Calculated properties

reactant complex of the gas-phase silylation Ti(N(CH3)2)4 + SiH4 → Ti(N(CH3)2)3(SiH3) + HN(CH3)2, singlet by ωB97M-V//ωB97X-D3(BJ) (remark: not checked against measurements) → enthalpy at 298 K relative to the separated reactants -10.5 kJ/mol
post-reactive complex in the gas-phase reaction of Co(CH2CHCH2)(CO)3 with CH3OH to give Co(CH3O)(CO)3 and CH3CHCH2, singlet by PW6B95-D3(BJ)//ωB97X-D3(BJ) (remark: not checked against measurements) → enthalpy at 298 K relative to the separated reactants 19.7 kJ/mol
reactant complex of the gas-phase protolysis Ir(acac)(CO)2 + CH3OH → Ir(CH3O)(CO)2 + Hacac, singlet; Hacac: acetylacetone (enol), acac: acetylacetonate by ωB97M-V//ωB97X-D3(BJ) (remark: not checked against measurements) → enthalpy at 298 K relative to the separated reactants 20.8 kJ/mol
the reactant complex of the gas-phase abstraction NbF5 + SiCl3 → NbF4 + SiCl3F, doublet by ωB97M-V//ωB97X-D3(BJ) (remark: not checked against measurements) → enthalpy at 298 K relative to the separated reactants -20.0 kJ/mol
the reactant complex of the gas-phase ligand exchange ZnCl2 + AlH(CH3)2 → ZnHCl + Al(CH3)2Cl, singlet by PW6B95-D3(BJ)//ωB97X-D3(BJ) (remark: not checked against measurements) → enthalpy at 298 K relative to the separated reactants -93.2 kJ/mol
the product complex of the gas-phase ligand exchange PtF6 + AlH3 → PtHF5 + AlH2F, triplet by ωB97M-V//ωB97X-D3(BJ) (remark: not checked against measurements; strong spin-orbit coupling is left out) → enthalpy at 298 K relative to the separated reactants -705.1 kJ/mol
the product complex of the gas-phase abstraction RhF6 + H → RhF5 + HF, triplet by r2SCAN-D4//ωB97X-D3(BJ) (remark: not checked against measurements) → enthalpy at 298 K relative to the separated reactants -371.4 kJ/mol
silylation intermediate (Pt(CH2CHCH2)2 + Si2H6 → Pt(CH2CHCH2)(SiH3) + SiH3CH2CHCH2, gas phase), singlet, whose only reacting bonds are the old Pt-C and the new Pt-Si by PW6B95-D3(BJ)//ωB97X-D3(BJ) (remark: not checked against measurements) → enthalpy at 298 K relative to the separated reactants -64.2 kJ/mol
reactant-side complex along the gas-phase abstraction path from MoOCl3 + CH3 to MoOCl2 + CH3Cl, triplet by PBE0-D3(BJ)//ωB97X-D3(BJ) (remark: not checked against measurements) → enthalpy at 298 K relative to the separated reactants -38.7 kJ/mol
the product complex of the gas-phase reaction SiCl3(CH2CH2CH3) + Si(OH)(NH2)3 → Si(NH2)3(OSiCl2(CH2CH2CH3)) + HCl, singlet; second reactant: a molecular model of a silanol on nitride; surface modeled: silicon nitride by r2SCAN-D4//ωB97X-D3(BJ) (remark: not checked against measurements) → enthalpy at 298 K relative to the separated reactants -88.5 kJ/mol
product complex of the gas-phase silylation Rh(acac)3 + SiH4 → Rh(SiH3)(acac)2 + Hacac, singlet; Hacac: acetylacetone (enol), acac: acetylacetonate by ωB97M-V//ωB97X-D3(BJ) (remark: not checked against measurements) → enthalpy at 298 K relative to the separated reactants -31.7 kJ/mol
reactant complex of the gas-phase reaction Al(CH3CH(CH3)O)(CH3)2 + HOSiH2OSiH2OH → Al(OSiH2OSiH2OH)(CH3)2 + CH3CH(CH3)OH, singlet; second reactant: a molecular model of a pair of neighbouring silanols; surface modeled: silica by PBE0-D3(BJ)//ωB97X-D3(BJ) (remark: not checked against measurements) → enthalpy at 298 K relative to the separated reactants -114.4 kJ/mol
the reactant complex of the gas-phase reaction Hf(CH3O)(MeCp)2(CH3) + C6H5OH → Hf(OC6H5)(MeCp)2(CH3) + CH3OH, singlet; second reactant: a molecular model of a phenolic hydroxyl; surface modeled: an oxidised carbon mask, or a resist by ωB97M-V//ωB97X-D3(BJ) (remark: not checked against measurements) → enthalpy at 298 K relative to the separated reactants -42.0 kJ/mol
post-reaction complex for the gas-phase silyl transfer Rh(CH2CHCH2)3 + SiH4 → Rh(CH2CHCH2)2(SiH3) + CH3CHCH2, singlet by PW6B95-D3(BJ)//ωB97X-D3(BJ) (remark: not checked against measurements) → enthalpy at 298 K relative to the separated reactants -78.6 kJ/mol
reactant complex of the gas-phase reaction HfCpCl3 + HOSiH2OSiH2OH → Hf(OSiH2OSiH2OH)Cl3 + CpH, singlet; path: direct proton transfer from the second OH; second reactant: a molecular model of a pair of neighbouring silanols; surface modeled: silica by PW6B95-D3(BJ)//ωB97X-D3(BJ) (remark: not checked against measurements) → enthalpy at 298 K relative to the separated reactants -98.4 kJ/mol
reactant complex of the gas-phase protolysis Cu(iPr-amd) + N2H4 → Cu(NH2NH) + HiPr-amd, singlet; HiPr-amd: N,N'-diisopropylacetamidine, iPr-amd: N,N'-diisopropylacetamidinate by ωB97M-V//ωB97X-D3(BJ) (remark: not checked against measurements) → enthalpy at 298 K relative to the separated reactants -126.9 kJ/mol